Tetrakis(tert-butoxo)hafnium adsorbed on a full inhibitor layer of acetic acid (bound by AcOH → C2H3O2* + ½ H2; 7.4 per nm²), less one molecule per cell, on bare W(110) (1.48 nm² cell) was studied in rev-vdW-DF2//r2SCAN+rVV10 (remark: not checked against measurements), where its molecular adsorption energy (negative if bound) equals -0.52 eV.
Within ωB97M-V//r2SCAN+rVV10, tetraisopropoxohafnium adsorbed on a full inhibitor layer of acetylacetone (enol) (bound by Hacac + NH2* → C5H7O2* + NH3; 3.4 per nm²) on a-Si3N4 slab terminated by NH2 (4.3 nm⁻²) and NH (4.3 nm⁻²) (1.16 nm² cell) (remark: not checked against measurements; crowded by its periodic images; one patch of a glass that a learned potential made; the slab has a lower form) is found to have a molecular adsorption energy (negative if bound) of -1.47 eV.
HfCl4 adsorbed on a full inhibitor layer of (dimethylamino)trimethylsilane (bound by SiMe3(NMe2) + H* → SiC3H9* + C2H7N; 2.8 per nm²), less one molecule per cell, on amorphous SiO2 with 4.1×10¹⁴ OH/cm² (1.45 nm² cell) was studied in optB88-vdW//r2SCAN+rVV10 (remark: not checked against measurements; one patch of a glass that a learned potential made; the slab has a lower form), where its molecular adsorption energy (negative if bound) equals -0.95 eV.
Tricarbonyl(trimethylenemethane)ruthenium adsorbed on a full inhibitor layer of (dimethylamino)trimethylsilane (bound by SiMe3(NMe2) → SiC5H14N* + ½ H2; 1.9 per nm²) on bare Ru(0001) (1.57 nm² cell) was studied in r2SCAN+rVV10 (remark: not checked against measurements; it binds more strongly between the inhibitors), where its molecular adsorption energy (negative if bound) equals -0.13 eV.
Within rev-vdW-DF2//r2SCAN+rVV10, MoO2Cl2 adsorbed on a full inhibitor layer of acetylacetone (enol) (bound by Hacac → C5H7O2* + ½ H2; 3.3 per nm²), less one molecule per cell, on clean Mo(110) surface (1.54 nm² cell) (remark: not checked against measurements; its electronic state is in doubt) is found to have a molecular adsorption energy (negative if bound) of -2.80 eV.
Within rev-vdW-DF2//r2SCAN+rVV10, tetrakis(dimethylamido)hafnium adsorbed on a full inhibitor layer of acetic acid (bound by AcOH → C2H3O2* + ½ H2; 5.6 per nm²), less one molecule per cell, on TiN(100) (clean surface) (1.78 nm² cell) (remark: not checked against measurements; its electronic state is in doubt) is found to have a molecular adsorption energy (negative if bound) of -0.97 eV.
Within r2SCAN+rVV10, RuO4 adsorbed on a full inhibitor layer of 2,2,6,6-tetramethyl-3,5-heptanedione (enol) (bound by Hthd → C11H19O2* + ½ H2; 1.3 per nm²), less one molecule per cell, on clean Cu(111) surface (1.48 nm² cell) (remark: not checked against measurements; a better pose may have been missed; the inhibitors move aside, over an unknown barrier) is found to have a molecular adsorption energy (negative if bound) of -3.93 eV.
HfCl4 adsorbed on Si0.5Ge0.5(100)-(2×1) with the dangling bond of each dimer atom saturated by one H (1.22 nm² cell) was studied in optB88-vdW//r2SCAN+rVV10 (remark: not checked against measurements; one random arrangement of the alloy), where its molecular adsorption energy (negative if bound) equals -0.60 eV.
Within HSE06-D3(BJ)//r2SCAN+rVV10, HfCl4 adsorbed on a full inhibitor layer of ethanol (bound by EtOH + OH* → C2H5O* + H2O; 5.9 per nm²) on amorphous HfO2 with 6.7 OH per nm² (1.19 nm² cell) (remark: not checked against measurements; one patch of a glass that a learned potential made) is found to have a molecular adsorption energy (negative if bound) of -0.75 eV.
Within optB88-vdW//r2SCAN+rVV10, tetrakis(dimethylamido)molybdenum adsorbed on a full inhibitor layer of aniline (bound by aniline + OH* → C6H6N* + H2O; 4.5 per nm²) on amorphous Al2O3 with 7.2×10¹⁴ OH/cm² (1.11 nm² cell) (remark: not checked against measurements; one patch of a glass that a learned potential made; the slab has a lower form) is found to have a molecular adsorption energy (negative if bound) of -0.87 eV.
Butanal adsorbed on native oxide of molybdenum, modeled as amorphous MoO3 with 4.1 OH per nm² (1.46 nm² cell) was studied in r2SCAN+rVV10 (remark: not checked against measurements; one patch of a glass that a learned potential made), where its molecular adsorption energy (negative if bound) equals -1.07 eV.
3-hexyne adsorbed on AlN(0001) with 0.75 ML NH2 + 0.25 ML NH3 on the surface Al atoms (1.00 nm² cell) was studied in HSE06-D3(BJ)//r2SCAN+rVV10 (remark: not checked against measurements; the polar slab has an unscreened field), where its molecular adsorption energy (negative if bound) equals -0.55 eV.
Within ωB97M-V//r2SCAN+rVV10, HfCl4 adsorbed on a full inhibitor layer of butylphosphonic acid (bound by BuPO3H2 + OH* → PC4H10O3* + H2O; 4.7 per nm²) on amorphous Ta2O5 with 4.7×10¹⁴ OH/cm² (1.27 nm² cell) (remark: not checked against measurements; one patch of a glass that a learned potential made; the slab has a lower form) is found to have a molecular adsorption energy (negative if bound) of -0.57 eV.
Within HSE06-D3(BJ)//r2SCAN+rVV10, tetraisopropoxohafnium adsorbed on amorphous TiO2 with 4.1×10¹⁴ OH/cm² (1.46 nm² cell) (remark: not checked against measurements; one patch of a glass that a learned potential made) is found to have a molecular adsorption energy (negative if bound) of -2.99 eV.